Within ωB97M-V/SMD//B3LYP-D4 with 12 explicit outer waters, aqueous [MoF7]⁻ (capped octahedral, singlet) is found to have a sum of IAO charges on the outer-shell water molecules of -0.09 e.

Within r²SCAN+rVV10//rev-vdW-DF2, Rh(C5H7O2)3 adsorbed on Si-modified Rh(111) (10.2 Si adatoms per nm²) (1.57 nm² cell, acac: acetylacetonate) (remark: the same calculation in rev-vdW-DF2 missed its lab check on clean surfaces; the slab's lower magnetic state isn't used) is found to have a ΔE<sub>ads</sub> (negative for stable adsorption) of -2.62 eV and a change in E<sub>ads</sub> with respect to the pristine surface (positive = less strongly bound) of 0.65 eV.

The reaction Al* + F* + SiH4(g) → AlH* + SiH3F(g) at a top Al atom (originally bonded to 5 F) on α-AlF<sub>3</sub>(11-20) (1.39 nm² cell) was studied in HSE06-D3(BJ)//r²SCAN+rVV10 (remark: not checked against measurements), where its energy change on ligand uptake equals 0.57 eV.

The reaction Ru(EtCp)2 → C14H17Ru* + H* (by C-H scission; Ru(EtCp)2 = bis(ethylcyclopentadienyl)ruthenium) at a full inhibitor layer of CF3COOH (bound by CF3COOH → C2O2F3* + ½ H2; 6.1 per nm²), less one molecule per cell, on bare Cu(111) (1.48 nm² cell) was studied in optB88-vdW//r²SCAN+rVV10 (remark: not checked against measurements), where its TS energy relative to separated reactants equals 0.32 eV, its transition-state energy difference between the inhibited and uninhibited surfaces (inhibited − uninhibited, each at its best site) equals 0.15 eV and its ΔE<sub>r</sub> for forming the adsorbed products from the non-interacting reactants equals 0.15 eV.

As<sub>O</sub> in monoclinic HfO<sub>2</sub> (space group P2<sub>1</sub>/c, monoclinic) (on the O site with 3 Hf neighbours at a mean 2.08 Å, net spin 0 μB at charge +7 and 1 μB at charge +6) was studied in HSE06 hybrid DFT (remark: it has rearranged away from the named sites; one charge is never the lowest (negative U); an unsure charge correction), where its offset ΔQ of the potential energy curve minima for charge states +7 and +6 equals 6.37 amu^½ Å and its largest atomic displacement between the +7 and +6 charge states equals 0.59 Å.

The reaction Mo(C6H6)2 → C12H11Mo* + H* (by C-H scission, with the H going to the surface's N) on pristine TiN(100) (1.16 nm² cell) was studied in RPBE//r²SCAN+rVV10 (remark: r2SCAN+rVV10 missed its lab check on barriers; a structure isn't fully relaxed), where its TS energy relative to separated reactants equals 1.80 eV.

electron-impact dissociative attachment of HfH<sub>2</sub>F<sub>2</sub> gas forming HfH<sub>2</sub>F and F⁻ was studied in r²SCAN-D4//ωB97X-D3(BJ) (remark: not checked against measurements; a structure keeps a stray imaginary mode), where its E<sub>th</sub> (thermochemical, 0 K) equals 3.96 eV.

An N atom (bonded to 2 Si at 1.71 to 1.73 Å and 1 Al at 1.89 Å; 0.2 Å into the amorphous Al2O3 from the interface) in a stack of Al<sub>2</sub>O<sub>3</sub> on Si<sub>3</sub>N<sub>4</sub> (both amorphous) was studied in HSE06 ΔSCF (remark: atoms' shifts narrowly missed their lab check; one small model of the interface; the band offset between the layers probably has the wrong sign), where its ΔE<sub>B</sub>(N 1s) referenced to the average line position inside the a-Si<sub>3</sub>N<sub>4</sub> layer equals -0.39 eV.

Within HSE06 hybrid DFT, a Ti vacancy in a stack of amorphous HfO2 and amorphous SiO2 between TiN(001) electrodes with 1.7 more O per nm² (in the electrode's outer plane at interface 1 (with the amorphous HfO2), at a site bonded to 5 N + 1 O, 8.6×10¹³ per cm²) (remark: one site in one model; only its sign was checked against measurements) is found to have an electron barrier shift (positive for an increase in effective work function) of 0.30 eV.

Within transition-state theory on rev-vdW-DF2//r²SCAN+rVV10, bis(ethylbenzene)molybdenum adsorbed on a full inhibitor layer of butylphosphonic acid (bound by BuPO3H2 + OH* → PC4H10O3* + H2O; 5.4 per nm²), less one molecule per cell, on amorphous Al<sub>2</sub>O<sub>3</sub> with 7.2×10¹⁴ OH/cm² (1.11 nm² cell, gas at 10 Pa) (remark: not checked against measurements; crowded by its periodic images; one patch of a glass that a learned potential made; the reference layer relaxed to a lower form; the slab has a lower form; with estimated vibrations) is found to have a log₁₀ of the equilibrium fractional surface coverage of the undissociated molecule at 250 °C, reactions excluded of -7.3.

Within B3LYP-D4/C-PCM, the third transition state in the aqueous cleavage of the Si-N bond of Si(NH2)2F-NHSiH3 (a cluster model of silicon nitride) by HF with H3PO4 (3 further explicit waters, etchant at 1 mol/L, its parts already together, associative path; at this point: Si-O forms) is found to have a r(Si–N_leaving) of 1.718 Å, a modulus of the imaginary frequency ω<sub>i</sub> of 77 cm-1, a Si···O distance for the bond being formed of 2.662 Å and an entering group–reaction centre–leaving group angle of 177 deg.

Al_Hf–V_O pair at the 180° (100) DW in polar o-phase HfO<sub>2</sub> (Pca2_1) (with the tetragonal pattern reversed and the polar layers in register, charge +1, defect at (0, 0, 0) and (-0.25, -0.25, 0.25) of the non-polar parent's cell, 3-fold O site, one defect per 51 Å² of wall, wall moving with oxygen crossing the cation plane) was studied in PBEsol on r²SCAN+rVV10 geometries (remark: not checked against measurements; the wall slides freely from some places; a well on the path isn't counted; uncorrected for its images' field, which can attract the wall), where its ΔE<sub>barrier</sub> for the DW to pass the defect, overall, easier direction equals 0.910 eV and its overall barrier to wall passage through the defect, higher-barrier direction equals 1.047 eV.

The reaction O-ZnEt* → O-ZnH* + CH2=CH2 (β-hydride elimination; following O-H* + ZnEt2 → O-ZnEt* + C2H6; the grafted Zn is bonded to one O and one OH of the surface) on hydroxylated wurtzite ZnO(0001) surface with a bridging OH density of 5.6 nm⁻² (1.08 nm² cell) was studied in transition-state theory on HSE06-D3(BJ)//r²SCAN+rVV10 (remark: not checked against measurements; the polar slab has an unscreened field), where its log10 of k in 1/s for the activated step at a temperature of 100 °C equals -10.9, its log10 of k in 1/s for the activated step at a temperature of 200 °C equals -6.0, its log10 of k in 1/s for the activated step at a temperature of 300 °C equals -2.8 and its log10 of k in 1/s for the activated step at a temperature of 400 °C equals -0.5.

The reaction Hf(MeCp)2Me(OMe) → Hf(MeCp)2(OMe)* + Me* (Hf(MeCp)2Me(OMe) = methoxo(methyl)bis(methylcyclopentadienyl)hafnium) on clean Mo(110) surface (1.12 nm² cell) was studied in rev-vdW-DF2//r²SCAN+rVV10 (remark: not checked against measurements), where its energy of the adsorbed products relative to the separated reactants, with surface annealing equals -3.03 eV.

the Al adatom on Al/Rh-terminated CsCl-type RhAl(211) (ideal cut) was studied in r2SCAN meta-GGA (remark: not checked against measurements; this ideal face wouldn't be stable in equilibrium), where its effective energy of formation at 300 °C with respect to the bulk stoichiometric crystal equals 0.12 eV.

gaseous CNMe (name: methyl isocyanide) was studied in ωB97M-V//ωB97X-D3(BJ) (remark: not checked against measurements; the ion is at best metastable), where its VDE of the anion (dissociated into weakly bound fragments) equals 4.37 eV.

oxygen vacancy with incorporated hydrogen near the interface of amorphous SiO<sub>2</sub> on amorphous InGaZnO<sub>4</sub>, model 2 (0.5 Å into the amorphous InGaZnO4 from interface 2) was studied in HSE06 hybrid DFT (remark: one site in one model; the defect moves or rebonds away from this site; a lower structure may be missing; not checked against measurements), where its binding energy relative to interstitial H 5.0 Å into amorphous SiO<sub>2</sub>, bound positive, Fermi level at the amorphous InGaZnO<sub>4</sub> conduction band edge equals 0.45 eV.

Within scalar-relativistic MP2, an isolated neutral Ni–Te atom pair (lowest electronic state found, spin-unrestricted) (remark: unlike r2SCAN's) is found to have a net number of unpaired electrons at 0.3 Å of 0.00, a net number of unpaired electrons at 1.2 Å of 0.00, a net number of unpaired electrons at 1.5 Å of 0.00 and a net number of unpaired electrons at 1.6 Å of 0.00.

the electron-attachment-induced fragmentation of vapor-phase AsF<sub>3</sub> into AsF<sub>2</sub>⁻ and neutral F was studied in r²SCAN-D4//ωB97X-D3(BJ) (remark: not checked against measurements), where its E<sub>th</sub> (thermochemical, 0 K) equals 3.94 eV.

Within r2SCAN meta-GGA, a free-standing 1.72 nm thick (100) film of TaAs (space group I41md) (10 atomic layers) is found to have a separation of atomic planes 1 and 2 from the top after relaxation of 1.686 Å, a separation of atomic planes 2 and 3 from the top after relaxation of 1.765 Å and a separation of atomic planes 3 and 4 from the top after relaxation of 1.711 Å.

Within r²SCAN-D4//ωB97X-D3(BJ), the gas-phase dissociative ionization e⁻ + C2H2 → C2H + H⁺ + 2 e⁻ (parent molecule: acetylene) is found to have an E<sub>th</sub> (thermochemical, 0 K) of 19.16 eV.

A Ga atom (bonded to 5 O; to 4 O without the defect; 3.96 Å from the defect) at an O vacancy (charge +2; the missing O was bonded to 3 In; nearest metals In at 2.2 Å, In at 2.3 Å, In at 2.4 Å, Zn at 2.8 Å and Ga at 3.4 Å) in a-InGaZnO<sub>4</sub> obtained at a quenching rate of 3 K ps⁻¹ was studied in LAK on r²SCAN geometries (remark: such values missed their lab check; a learned potential made the glass; includes a lasting rearrangement of the glass), where its ⁷¹Ga quadrupole coupling constant (C_Q) equals -10.1 MHz.

Within DD-r²SCAN, the (Hf<sub>Si</sub> + H<sub>i</sub>) complex in α-quartz SiO<sub>2</sub> (net spin 1 μB at charge 0 and 0 μB at charge -1, in a metastable form at charge -1) (remark: one charge is never the lowest (negative U)) is found to have a charge-state transition level (0/-) referenced to the VBM of 6.16 eV and a charge-state transition level (0/-) under the CBM of 4.43 eV.

An O atom (bonded to 4 In at 2.10 to 2.22 Å) in amorphous oxide with a metal composition of In:Ga:Zn = 3:1:2 (defect-free, quenched sample 1) was studied in r2SCAN meta-GGA (remark: such values missed their lab check; a learned potential made the glass), where its C_Q (e²qQ/h) of ¹⁷O equals -1.77 MHz and its EFG asymmetry parameter η equals 0.38.

Within r²SCAN+rVV10, wz-AlN:Li,Ta with 8.33% Li and 8.33% Ta as percentages of all cation sites (stress-free, one quasi-random Al40Li4Ta4N48 cell) (remark: this method missed its lab check) is found to have a k<sub>t</sub>^2 of 14.4 %.

Within r2SCAN meta-GGA, the (O<sub>N</sub> + Vac<sub>N</sub>) complex in wurtzite AlN (space group P6<sub>3</sub>mc, hexagonal) (in its lowest form at each charge) (remark: not checked against measurements) is found to have an Ω<sub>rel</sub> for q = +1 with E<sub>F</sub> at the valence-band maximum of -0.9 Å3, a charge-state +1 relaxation volume, Fermi level pinned to the conduction band edge of 5.9 Å3, a change in formation energy per unit tensile biaxial strain in the (001) plane for charge state +1 with the Fermi level at the valence band maximum of 134 meV/%, a strain sensitivity of the defect formation energy under [100] uniaxial tensile stress, signed minimum over orientations (q = +1, Fermi level at VBM) of 32 meV/% and a max. dE_f/dε over orientations (uniaxial stress ∥ [100], tensile ε > 0, q = +1, E<sub>F</sub> = E<sub>VBM</sub>) of 79 meV/%.

An O atom (neighbours Ga at 1.84 Å (which has 4 O), In at 2.08 Å (5 O), In at 2.13 Å (5 O)) in amorphous oxide with a metal composition of In:Ga:Zn = 10:1:1 (defect-free, quenched sample 1, 1 eV broadening, energy scale calibrated to ZnO's measured peak) was studied in LAK with a full core hole on r²SCAN geometries (remark: such values missed their lab check; a learned potential made the glass), where its O K-edge absorption threshold (taken at a cross-section of 0.25 Mb) equals 531.62 eV, its centre of gravity of the oxygen K-edge X-ray absorption spectrum over 528–548 eV equals 538.53 eV, its location of the 1st of 2 maxima in the O K-edge absorption cross-section equals 533.9 eV and its absorption peak position E<sub>peak</sub> at the O K edge (peak 2 of 2) equals 540.0 eV.

gaseous ZnH(vinyl) (name: hydrido(vinyl)zinc) was studied in binary-encounter-Bethe (BEB) theory on Hartree-Fock orbitals with an ωB97M-V threshold (remark: not checked against measurements), where its ⟨σ<sub>ion</sub> v⟩ for Maxwellian electrons at kT_e = 2 eV equals 2.5e-16 m³/s, its ⟨σ<sub>ion</sub> v⟩ for Maxwellian electrons at kT_e = 3 eV equals 1.9e-15 m³/s, its ⟨σ<sub>ion</sub> v⟩ for Maxwellian electrons at kT_e = 5 eV equals 1.2e-14 m³/s and its ⟨σ<sub>ion</sub> v⟩ for Maxwellian electrons at kT_e = 10 eV equals 5.8e-14 m³/s.

Ru<sub>C</sub> in diamond (C) (net spin 1 μB at charge +1 and 0 μB at charge 0) was studied in HSE06 hybrid DFT (remark: such energies were too low in their lab check), where its vertical emission energy for recombination of a conduction band electron with the defect in charge state +1 equals 5.14 eV, its optical ionization energy (vertical) for electron detrapping from charge 0 equals 5.26 eV and its E<sub>opt</sub> (vertical), hole photoionization to the valence band from charge +1 equals 0.15 eV.

The reaction Ru(dmbd)(CO)2* + H2 → Ru(dmbd)(CO)(H2)* + CO on β-Si3N4(0001) with 6.0 OH and 6.0 NH per nm², carrying the product of Ru(dmbd)(CO)3 → Ru(dmbd)(CO)2* + CO (1.50 nm² cell, gas at 10 Pa) was studied in transition-state theory on r²SCAN+rVV10 (remark: not checked against measurements; the adsorbed and transition states count from slightly different forms of the surface; the reference surface relaxed to a lower form; the slab has a lower form), where its log₁₀ of the Arrhenius prefactor for the surface reaction starting from the adsorbed state, in s⁻¹, at 250 °C equals 11.0 and its log10(k/s⁻¹) from the adsorbed state at 250 °C equals -4.9.

An O atom (bonded to 2 Ga and 2 Zn; 3.14 Å from the defect) at an O vacancy holding one H (charge +1; as H on metal; the missing O was bonded to 2 Ga and 1 Zn; nearest metals Ga at 1.8 Å, Zn at 1.9 Å, Ga at 2.6 Å, Ga at 2.7 Å and Ga at 3.7 Å) in amorphous oxide with a metal composition of In:Ga:Zn = 2:1:1 was studied in r2SCAN meta-GGA (remark: not checked against measurements; a learned potential made the glass; without the cell's charged background, about 0.2 eV higher per unit of positive charge; with the core hole its sign may differ), where its O 1s binding energy shift without final-state effects, relative to the O average in the defect-free film equals 0.43 eV and its initial-state contribution to the O 1s binding energy shift, referenced to the same atom with no defect present equals -0.06 eV.

a shorted capacitor of tetragonal (P4mm) KNbO3 (001) between SrO-ended SrVO3(001) electrodes (17 cation planes thick, ending in NbO2, cubic perovskite SrVO3 strained to fit the film, abrupt single-domain model) was studied in LDA on r²SCAN+rVV10 geometries (remark: not checked against measurements; sensitive to the k-mesh; carriers spilled into the film in r2SCAN+rVV10, so barriers and fields reflect a pinned band edge, not the interface), where its out-of-plane electric field E<sub>z</sub> inside the film (negative if antiparallel to P) equals -0.4 MV/cm.